Simulation summary

Q: What does r²SCAN+rVV10 give for the etch step HCl(g) → Cl (on 1 In) + H (on 1 O) (HCl splitting its H-Cl bond, starting over In and O) on hydroxylated bixbyite In2O3(111), with 3.4 bridging OH per nm² (computational cell spanning 1.78 nm² in the surface plane)?
A: The zero-point correction to the reaction energy (from the separated reactants to the product) is 0.15 eV.

Task: estimate the ωB97M-V//PBE0-D3(BJ) result for the gas-phase reaction LaCp3(NHMe2) → LaCp3 + HNMe2 (remark: not checked against measurements).
Answer: bond dissociation enthalpy at 298 K 86.7 kJ/mol, Gibbs energy of reaction at 298 K and 1 bar 38 kJ/mol, Gibbs energy of reaction at 500 K and 1 bar 4 kJ/mol and Gibbs energy of reaction at 700 K and 1 bar -29 kJ/mol

Q: What does ωB97M-V//ωB97X-D3(BJ) give for gaseous InH3(OMe2) (name: (dimethyl ether)trihydridoindium)?
A: The H 1s share of the orbital emptied by vertical ionization is 67 %, the In 5p share of the orbital emptied by vertical ionization is 27 % and the root-mean-square radius of the orbital emptied by vertical ionization is 1.8 Å.

Task: estimate the PBEsol result for a tin-on-aluminum substitution in B2 RuAl (remark: not checked against measurements).
Answer: isotropic principal value of the elastic dipole (positive if it expands the crystal) 8.7 eV

Task: estimate the transition-state theory on optB88-vdW//r²SCAN+rVV10 result for the reaction O-H* + Ru(dmbd)(CO)3 → O-Ru(CO)3(dmbd·H)* (Ru(dmbd)(CO)3 = tricarbonyl(2,3-dimethylbutadiene)ruthenium) at a full inhibitor layer of trimethoxy(propyl)silane (bound by Si(nPr)(OMe)3 + H* → SiC5H13O2* + CH4O; 2.8 per nm²), less one molecule per cell, on amorphous SiO₂ with 4.1 OH/nm² (A = 1.45 nm², P = 10 Pa) (remark: not checked against measurements; an unconfirmed saddle; one patch of a glass that a learned potential made; the product can fall back, so it assumes a further step that takes 1 s; the slab has a lower form; with estimated vibrations).
Answer: log10 of the net rate per site in s⁻¹, ignoring competing reactions (150 °C) -16.5, log10 of the net rate per site in s⁻¹, ignoring competing reactions (250 °C) -16.5 and log10 of the net rate per site in s⁻¹, ignoring competing reactions (350 °C) -16.5

Task: estimate the LAK with a full core hole on r²SCAN geometries result for an O atom (of a hydroxyl; neighbours In at 2.12 Å (which has 5 O), In at 2.31 Å (6 O); H at 0.979 Å; 0.98 Å from the defect) at interstitial H (charge +1; as a hydroxyl; nearest metals In at 2.5 Å, Ga at 2.6 Å, In at 2.7 Å, In at 2.7 Å and In at 2.8 Å) in In-Ga-Zn oxide (amorphous, 3:1:1 metal atomic ratio) (broadening width 1 eV, energies corrected to reproduce the experimental peak in ZnO) (remark: such values missed their lab check; a learned potential made the glass).
Answer: onset of the O K-edge absorption (where the cross-section reaches 0.25 Mb) 532.88 eV, centroid of the O K-edge absorption (over 528 to 548 eV) 539.00 eV, peak energy of the O K-edge absorption (1st of 3 peaks) 535.2 eV, peak energy of the O K-edge absorption (2nd of 3 peaks) 538.1 eV and peak energy of the O K-edge absorption (3rd of 3 peaks) 542.7 eV

Task: estimate the transition-state theory on rev-vdW-DF2//r²SCAN+rVV10 (no better than guessing on published processes) result for the initial uptake of bis(ethylcyclopentadienyl)ruthenium after the inhibitor tris(dimethylamino)(methyl)silane (100 Pa; a full layer wherever it stays) on bare Cu(111) surface versus a methylated amorphous SiO₂ surface used to model SiOCH, with 2.8 Si-CH₃ and 1.4 OH per nm² (precursor partial pressure 10 Pa) (remark: this method missed its lab check on sticking probabilities; first steps on ideal surfaces, not a film's selectivity; one patch of a glass that a learned potential made; the limits are for a further step that takes 1 s or no time; the slab may have a lower form; this approach missed its lab check on selectivity; uptake on Cu(111) may be too high).
Answer: lower limit of log10 of the uptake rate on Cu(111) over that on SiOCH (150 °C) 22.1, lower limit of log10 of the uptake rate on Cu(111) over that on SiOCH (250 °C) 17.0, lower limit of log10 of the uptake rate on Cu(111) over that on SiOCH (350 °C) 13.6, upper limit of log10 of the uptake rate on Cu(111) over that on SiOCH (150 °C) 24.3, upper limit of log10 of the uptake rate on Cu(111) over that on SiOCH (250 °C) 18.7 and upper limit of log10 of the uptake rate on Cu(111) over that on SiOCH (350 °C) 15.1

Q: What does HSE06 at r²SCAN's lattice give for a carbon–zirconium defect pair (C_{O}–Zr_{Hf}) in baddeleyite-type HfO₂ (charge +4, at a 3-fold site of O, C1 symmetry, local vibrational mode: the highest of 3, mainly a stretch of O-C) (remark: its lab check passed, but had no case like this)?
A: The harmonic wavenumber is 1361 cm-1.

Task: estimate the transition-state theory on rev-vdW-DF2//r²SCAN+rVV10 result for the reaction C5H13O2Si* + H2O → C5H14O3Si + H* at a full inhibitor layer of trimethoxy(propyl)silane (bound by Si(nPr)(OMe)3 → SiC5H13O2* + CH2O* + ½ H2; 2.0 per nm²) on Mo (110), bare (A = 1.54 nm², P = 10 Pa) (remark: r2SCAN+rVV10 missed its lab check on layers' densities and losses; a higher saddle may lie on the way; a lower path may exist; the loss may only thin the layer; with estimated vibrations).
Answer: log10 of the net rate per site in s⁻¹, ignoring competing reactions (150 °C) -16.1, log10 of the net rate per site in s⁻¹, ignoring competing reactions (250 °C) -12.8, log10 of the net rate per site in s⁻¹, ignoring competing reactions (350 °C) -10.5 and log10 of the net rate per site in s⁻¹, ignoring competing reactions (450 °C) -8.8

Task: estimate the non-spin-polarized r²SCAN+rVV10//rev-vdW-DF2 in VASP result for the reaction SiHI3* → SiI3* + H* on δ-Ni2Si(100) (remark: the same calculation in rev-vdW-DF2 missed its lab check; these minima needn't be the lowest).
Answer: forward barrier from the local minimum just before the transition state 0.023 eV and reverse barrier from the local minimum just after the transition state 0.194 eV

Task: estimate the HSE06 on r²SCAN geometries result for an In atom (bonded to 6 O; 3.69 Å from the defect) at an O vacancy (charge 0; the missing O was bonded to 2 In, 1 Ga and 1 Zn; nearest metals Zn at 1.4 Å, In at 2.3 Å, In at 2.4 Å, Ga at 2.4 Å and Zn at 3.5 Å) in amorphous In-Ga-Zn oxide (In:Ga:Zn = 2:1:1) (remark: such values missed their lab check, which had only other elements; a learned potential made the glass; it may ionize in a larger cell).
Answer: quadrupole coupling C_Q of ¹¹⁵In 217 MHz

Q: What does LAK give for tetragonal Hf₂Cd [No. 139] (relaxed using the r2SCAN functional)?
A: The ballistic conductance per area (across the (001) plane) is 0.322 ×10¹⁵ S/m², the ballistic conductance per area (across the (100) plane) is 0.364 ×10¹⁵ S/m², the ballistic conductance per area (across the (110) plane) is 0.407 ×10¹⁵ S/m², the ballistic conductance per area (across the (101) plane) is 0.366 ×10¹⁵ S/m² and the ballistic conductance per area (across the (111) plane) is 0.407 ×10¹⁵ S/m².

Q: What does PBE0-D3(BJ) on r²SCAN+rVV10 geometries give for the reaction Hf-O + HF → Hf-F + H-O of one molecule with one Hf-O bond in a-Hf₂Si₂O₅N₂ (attack on Hf bonded to 2 N and 3 O, at one 2.04 Å bond chosen for a low-energy TS, the leaving O linking 3 Hf with angles of 100° and 143° to that bond) (remark: a learned potential made the glass)?
A: The calculated gap of the cell at Γ (before the molecule comes) is 4.85 eV and the calculated gap of the cell at Γ (with the molecule beside it, before it reacts) is 4.83 eV.

Q: What does rev-vdW-DF2 on r²SCAN+rVV10 geometries give for one Na atom on a free-standing 1H-MoS₂ sheet missing one complete MoS_6 trigonal prism (remark: not checked against measurements; the empty opening is metastable; leaving the opening costs more)?
A: The barrier to pass through the sheet from where it lands is 0.43 eV.

Q: What does r²SCAN molecular dynamics give for one impact of a neutral 14 eV Ar atom on graphite (0001) substrate (impact at 45° to the surface normal on a slab at 0 K, incoming line at perpendicular distances of 1.90 and 1.47 Å from two uppermost C atoms) (remark: not checked against measurements; one trajectory, not a mean)?
A: The kinetic energy of the reflected Ar is 6.30 eV, the share of its energy that the reflected Ar keeps is 45.0 %, the exit angle of the reflected Ar (from the normal) is 58 degrees and the scattering angle of the reflected Ar (from its incident direction) is 77 degrees.

Task: estimate the r²SCAN+rVV10 result for interstitial Mo in monoclinic As2Se3 [P21/c] (remark: this charge state isn't settled).
Answer: distance from the Mo atom to its nearest neighbour, Se (charge 0) 2.32 Å

Q: What does optB88-vdW//rev-vdW-DF2 give for Al(N(CH3)2)F adsorbed on Al/Co-terminated CoAl(110) (remark: the same calculation in rev-vdW-DF2 missed its lab check)?
A: The formation energy (against Al(s), CH4(g), NH3(g), HF(g) and H2(g)) is -1.99 eV.

Task: estimate the PBE0-D3(BJ)//ωB97X-D3(BJ) result for the reaction CH₃OO(g) + e⁻ → OCH₃⁻(g) + O(g) (parent molecule: methylperoxyl radical) (remark: not checked against measurements).
Answer: thermochemical threshold energy at 0 K 1.22 eV

Q: What does PBE0-D3(BJ) give for the gas-phase reaction ZrCp(NMe2)3 → ZrCp(NMe2)2 + NMe2?
A: The Zr-N distance to the leaving ligand in the reactant is 2.066 Å, the total Wiberg-Mayer bond order to the leaving ligand is 0.90, the relaxed force constant of the bond that breaks is 258 N/m, the Bader charge on the leaving ligand in the reactant is -0.60 e and the electronic dissociation energy to unrelaxed fragments is 369 kJ/mol.

Q: What does RPBE//r²SCAN+rVV10 give for the reaction CH3* + H* → CH4(g) (recombinative desorption) at the two atoms of the upper terrace's last dimer (Si-CH3 and Ge-H) on otherwise H-saturated Si(001)(2×1) containing rebonded SB steps (cell cross-section 4.73 nm² parallel to the surface) (remark: not checked against measurements)?
A: The reaction energy (to the separated products) is 0.99 eV, the reaction energy (to the adsorbed products, before desorption) is 1.10 eV and the desorption energy of the gaseous product is -0.11 eV.

Q: What does r²SCAN-D4/SMD//B3LYP-D4 give for the aqueous cleavage of the Si-O bond of Si(OH)2(O⁻)-OSiH3 (a cluster model of SiO2 in an alkali) by HF (3 further explicit waters, etchant at 1 mol/L, associative path) (remark: this method missed its lab check)?
A: The Gibbs energy barrier at 25 °C (largest rise from the reactants or any minimum reached first) is 44.5 kJ/mol and the log10 of the Eyring rate per bond in s⁻¹ (25 °C, 1 mol/L of etchant) is 5.0.

Task: estimate the a collision-limit estimate on ωB97M(2)//PBE0-D3(BJ) result for the gas-phase reaction [CdF2]2 → 2 CdF2 (remark: not checked against measurements).
Answer: log10 of an upper bound on the high-pressure rate constant in s⁻¹ (200 °C) 1.1, log10 of an upper bound on the high-pressure rate constant in s⁻¹ (300 °C) 3.8 and log10 of an upper bound on the high-pressure rate constant in s⁻¹ (400 °C) 5.7

Task: estimate the r²SCAN ΔSCF on r²SCAN+rVV10 geometries result for a surface Ir atom (bonded to 9 Ir, and to Cl and Hf of the adsorbate; 0.1 Å above the adsorbate-free surface's top heavy atom) beside the adsorbed product of the step HfCl4 → HfCl3* + Cl* on bare (111)-oriented iridium surface (adsorbed at a surface density of 0.98 × 10¹⁴ per cm²) (remark: its lab check passed, but had no case like this; the product may have lower forms).
Answer: core-level Ir 4f7/2 binding energy (from the Fermi level, calibrated to one measured line) 60.46 eV, core-level Ir 4f7/2 binding-energy shift (relative to the substrate's own line) -0.34 eV, initial-state part of the Ir 4f7/2 shift (relative to the substrate's own line) -0.35 eV and final-state (screening) part of the Ir 4f7/2 shift (relative to the substrate's own line) 0.01 eV

Task: estimate the DD-RSH-CAM result for a molybdenum-on-titanium substitution in rutile TiO₂.
Answer: highest stable charge 2 e and lowest stable charge -1 e

Task: estimate the CCSD(T)//ωB97X-D3(BJ) result for the gas-phase bond fission of CClBr₂I yielding CClBrI + Br (remark: not checked against measurements).
Answer: bond dissociation energy at 0 K 2.22 eV

Task: estimate the PBEsol (partly with r²SCAN force constants) + T-matrix and Boltzmann transport result for a zirconium-on-carbon substitution in 3C-SiC [No. 216] (charge state +2, off-site Zr (interstitial–vacancy-like), free-carrier scattering neglected, defect concentration 1×10²⁰ cm⁻³) (remark: the same calculation in r2SCAN missed its lab check on dopants that give free carriers; may not be converged in the phonon mesh; from a small supercell, whose images affect the defect strongly).
Answer: lattice thermal conductivity at 300 K (with only the defect's mass change) 199 W/(m K)

Task: estimate the r²SCAN+rVV10 result for Ca-doped monoclinic HfO₂ (P21/c) with Ca on 3.12% of cation sites and charge-compensating vacancies on 1.56% of O sites (epitaxial constraint: polar phase (001), biaxial strain +3%, orientation of lowest energy for this phase, 1 SQS, Hf₃₁CaO₆₃).
Answer: monoclinic angle 99.6 degrees, volume per cation site 34.96 Å³ and mean in-plane stress (positive if tensile) 3.7 GPa

Q: What does harmonic transition-state theory on r²SCAN+rVV10//rev-vdW-DF2 give for the reaction COOH* → CO* + OH* on Al-terminated γ-TiAl(110) (remark: the same calculation in rev-vdW-DF2 missed its lab check on barriers; the slab's lower magnetic state isn't used)?
A: The log10 of the forward rate constant in s⁻¹ (200 °C) is 12.6, the log10 of the forward rate constant in s⁻¹ (300 °C) is 12.7, the log10 of the forward rate constant in s⁻¹ (400 °C) is 12.8 and the log10 of the backward rate constant in s⁻¹ (300 °C, per site at unit coverages) is -0.8.

Q: What does transition-state theory on rev-vdW-DF2//r²SCAN+rVV10 give for the reaction Ru(dmbd)(CO)3 → C9H9O3Ru* + H* (by C-H scission; Ru(dmbd)(CO)3 = tricarbonyl(2,3-dimethylbutadiene)ruthenium) on Pt (111), bare (A = 1.07 nm², P = 10 Pa) (remark: this method missed its lab check on sticking probabilities; assumes that the H is carried off; its electronic state is in doubt; the adsorbed molecule has a nearly broken bond; with estimated vibrations)?
A: The log10 of the net rate per site in s⁻¹, ignoring competing reactions (150 °C) is 4.2, the log10 of the net rate per site in s⁻¹, ignoring competing reactions (250 °C) is 4.1, the log10 of the net rate per site in s⁻¹, ignoring competing reactions (350 °C) is 4.1 and the log10 of the net rate per site in s⁻¹, ignoring competing reactions (450 °C) is 4.1.

Task: estimate the r2SCAN result for a free-standing 1.23 nm thick (111) film of CoSi2 [Fm-3m] (12 atomic layers, both faces Si-terminated and cut 0.77 Å above the next Co layer, with 8.2 F atoms/nm² adsorbed in an ordered layer on the top face, 300 K, current along [10-1], by projection on atomic spheres).
Answer: share of the ballistic conductance (on the adsorbed F) 0.8 %, share of the ballistic conductance (layer 1 from the top, Si) 2.3 %, share of the ballistic conductance (layer 2 from the top, Co) 16.2 %, share of the ballistic conductance (layer 3 from the top, Si) 2.1 %, share of the ballistic conductance (layer 4 from the top, Si) 2.1 % and share of the ballistic conductance (layer 5 from the top, Co) 16.5 %

Q: What does r²SCAN with HSE06 band edges give for a strontium-on-magnesium substitution in periclase (MgO) (remark: a further charge may be stable)?
A: The highest stable charge is 1 e and the lowest stable charge is 0.00 e.

Task: estimate the TASK on r²SCAN geometries result for ZnO (P63mc) with Mg on 6.25% of the Zn sites (2.6×10²¹ cm⁻³) (periodic array of neutral dopants, at the undoped r2SCAN lattice, no spin-orbit coupling) (remark: not checked against measurements).
Answer: calculated band gap of the undoped host 2.068 eV and calculated gap between the doped cell's filled and empty bands (at the sampled k-points) 2.230 eV